Compound	Space group	Theory	Result
Nb₇V	I4/mmm	DFT (r2SCAN)	plasma frequency 4.61 eV; rms Fermi velocity 3.38 ×10⁵ m/s; resistivity times mean free path 8.80 ×10⁻¹⁶ Ω m²; lowest plasma frequency 4.47 eV; highest plasma frequency 4.89 eV; resistivity times mean free path along best axis 7.98 ×10⁻¹⁶ Ω m²
RbBaVSe₄	P2₁/m	r²SCAN+rVV10	electron density of states mass 3.5 m_e; effective density of conduction states at 300 K 1.7e+20 per cm³; distance to the next conduction band 0.01 eV; hole mass 1.2 m_e; hole density of states mass 2.6 m_e; effective density of valence states at 300 K 1.1e+20 per cm³
ZrWMo₁₄	Cmmm	DFT (r2SCAN)	absorption of a small sphere in water (400 to 700 nm) 9.4 μm²/μm³; absorption of a small sphere in water (700 to 1350 nm) 4.0 μm²/μm³
LaNi2Ge2	I4/mmm	DFT (r2SCAN)	reflectance (450 nm) 42 %; reflectance (550 nm) 41 %; reflectance (633 nm) 42 %; reflectance (650 nm) 42 %
SrSbTeO₆	P3̄1c	DFT (r2SCAN)	magnetic moment 0.0 μB/atom
C₇H₁₅ClN₂O₄	P1	r²SCAN+rVV10	distance to the next valence band 0.18 eV
ZrAg₃In	Cmcm	DFT (r2SCAN)	wavelength (dip in reflectance) 390 nm; reflectance (dip in reflectance) 43 %
C₁₀H₈Br₄Cu₂S₈	P2₁/c	r²SCAN+rVV10	width of hyperbolic range 0.28 eV; mean interband ε2 from 800 to 2500 nm 2.2
NaLiGaI3	P21/m	r²SCAN+rVV10	quadrupole coupling size (Li) 0.026 MHz; highest NQR line (Li) 0.013 MHz; field gradient Vzz (Ga) -0.67 ×10²¹ V/m²; field gradient's asymmetry (Ga) 0.22; quadrupole coupling size (Ga) 2.76 MHz; highest NQR line (Ga) 1.39 MHz
BaSrSb	F4̄3m	r²SCAN+rVV10	electrons per atom (filled shells, Ba 5p) 6.0; band centre from the Fermi level (filled shells, Ba 5p) -14.66 eV; electrons per atom (filled shells, Sb 5s) 1.8; band centre from the Fermi level (filled shells, Sb 5s) -9.36 eV; electrons per atom (filled shells, Sb 5p) 4.9; band centre from the Fermi level (filled shells, Sb 5p) -2.60 eV
CrSn(SO4)2	C2/m	r²SCAN+U	electrons per atom (filled shells, S 3p) 1.2; band centre from the valence band top (filled shells, S 3p) -9.15 eV; electrons per atom (filled shells, O 2p) 4.7; band centre from the valence band top (filled shells, O 2p) -5.84 eV
HfPo	P6₃/mmc	DFT (r2SCAN)	nearest neighbours (Hf–Po) 3.00 Å
C₁₆H₁₃IN₂O	P1̄	r²SCAN+rVV10	quadrupole coupling size (I) 1772 MHz; highest NQR line (I) 531 MHz
Ta₃Ru₂Pt	Cmmm	DFT (r2SCAN)	resistivity times mean free path along worst axis 19.4 ×10⁻¹⁶ Ω m²
LaSc₂Pt₄Al	R3̄m	DFT (r2SCAN)	nearest neighbours (Pt–Al) 2.57 Å; nearest neighbours (Sc–Pt) 2.69 Å; nearest neighbours (La–Pt) 3.18 Å
Ba₂CmTiO₆	Fm3̄m	DFT (r2SCAN)	sizes of spin moments (with spin-orbit coupling, Cm) 5.45 μB; net spin moment (with spin-orbit coupling) 5.82 μB per formula unit
HfO2	P42/nmc	DFT (r2SCAN)	elastic constant (C11) 395 GPa; elastic constant (C12) 246 GPa; elastic constant (C13) 70.5 GPa; elastic constant (C33) 315 GPa; elastic constant (C44) 17.5 GPa; elastic constant (C66) 184 GPa
Lu₆Ni₂Ga	Immm	DFT (r2SCAN)	mean Bader charge (Lu) 1.02 e; mean Bader charge (Ni) -1.97 e; mean Bader charge (Ga) -2.15 e
K₂ZnH₄	Pnma	DFT (r2SCAN)	electron effective mass 0.79 m_e
MgPd₃H	Pm3̄m	DFT (r2SCAN)	nearest neighbours (Pd–H) 1.99 Å; nearest neighbours (Mg–Pd) 2.82 Å
MnTe₂	R3̄m	r²SCAN+rVV10	plasma frequency 3.81 eV; rms Fermi velocity 5.73 ×10⁵ m/s; resistivity times mean free path 20.8 ×10⁻¹⁶ Ω m²; lowest plasma frequency 3.29 eV; highest plasma frequency 4.05 eV; resistivity times mean free path along best axis 19.0 ×10⁻¹⁶ Ω m²
La2CoAuN	P4/mmm	DFT (r2SCAN)	nearest neighbours (Co–N) 1.84 Å; nearest neighbours (La–N) 2.64 Å; nearest neighbours (La–Au) 3.22 Å
CaPd6Sn	P-6m2	DFT (r2SCAN)	unscreened plasma energy of free electrons 3.03 eV; least unscreened plasma energy over polarisations 2.76 eV; lowest plasmon 8.34 eV; plasmonic quality −ε1/ε2 at 633 nm 0.43; sunlight absorbed by an opaque piece 38 %; daylight through a 10 nm film 28 %
LaY₂Se₄	Cmcm	r²SCAN+rVV10	plasma frequency 2.29 eV; rms Fermi velocity 4.37 ×10⁵ m/s; resistivity times mean free path 44.9 ×10⁻¹⁶ Ω m²; lowest plasma frequency 1.45 eV; highest plasma frequency 3.21 eV; resistivity times mean free path along best axis 24.4 ×10⁻¹⁶ Ω m²